Calculated properties

| Compound | Space group | System | experiment | Theory | Remark | Result |
|---|---|---|---|---|---|---|
| tetragonal IrFe2Zr3 | P4/mmm | - | - | PET-OMat-S (machine-learned potential) | - | lowest Γ-point phonon frequency excluding acoustic modes (imaginary reported as negative) 66.86 1/cm |
| GeGaSbSe | - | substitutional gold on the germanium site in a sheet, 1 of 9 replaced | - | GGA-PBEsol | doubtful | work function φ 4.8 eV |
| tetragonal K4RbCsO2Cl2 | P4/m | - | - | r²SCAN | - | arithmetic mean of the Voigt and Reuss shear moduli 11.42 GPa; VRH-averaged elastic modulus E 28.93 GPa; Poisson's ratio (Hill) 0.266; aggregate compressional wave velocity V_P 3.617 km/s; aggregate shear-wave velocity V_S 2.042 km/s; Debye temperature derived from elastic moduli 220.2 K |
| cubic InAgCa2 | Fm-3m | - | - | r2SCAN+SOC | - | near-Fermi-level density of states (DOS, window half-width ≈ 0.4 eV) 0.588 states/eV per atom |
| fergusonite lutetium tantalate | C2/c | substitutional palladium on the lutetium site, 1 of 4 replaced | - | MACE-MPA-0 (machine-learned potential) | - | substitution energy 10.4 eV |
| HfSn2PtSe8 | Cm | sheet, 2 layers | - | r2SCAN+rVV10 | - | calculated min. direct gap 1.274 eV |
| orthorhombic SnRh5 | Cmmm | - | - | r²SCAN | - | calculated E_gap 0.0 eV |
| chalcopyrite cadmium germanium arsenide | - | substitutional lutetium on the cadmium site, 1 of 8 replaced | - | r²SCAN | - | lattice parameter a 6.031 Å; unit-cell edge length c 11.34 Å; mean distance between the dopant and its 4 nearest neighbours 2.726 Å; per-atom volume change ΔV/V_0 1.854 % |
| 3R-silver indium oxide | - | - | band gap = 1.9 eV (α, delafossite) | HSE | - | calculated E_gap 1.6 eV |
| tetragonal Ir2LaB2N | I4/mmm | substitutional lead on the iridium site, 1 of 10 replaced | - | r²SCAN | - | near-Fermi-level density of states (DOS, window half-width ≈ 0.4 eV) 0.293 states/eV per atom |
| YbMn2Ge2 | I4/mmm | - | - | HSE | - | net spin moment 1.5 μ_B/atom |
| tetragonal BiHfMg | P4/nmm | (100) facet, 4.3 Å thick | - | HISS+SOC | doubtful: it includes the strain energy of another functional's geometry | specific surface energy 1.2 J/m^2 |
| orthorhombic Cu4AuPd5 | Amm2 | - | - | HSE | doubtful: the cell and its end members may not have kept one structure | E_mix (ref. Au3Cu2 and Pd3Cu2, both I4/mmm) -37.68 meV per atom |
| tetragonal Cu2V | I4/mmm | - | - | WC | - | near-Fermi-level density of states (DOS, window half-width ≈ 0.2 eV) 0.855 states/eV per atom; avg. Fermi velocity v_F 3.966 10⁵ m/s |
| cubic RhMn3 | Pm-3m | - | - | PET-OMat-S (machine-learned potential) | - | V/N 13 Å³/atom |
| monoclinic In5NP2As2 | Cm | - | - | HSE | - | calculated E_gap (HOMO-LUMO) 0.124 eV |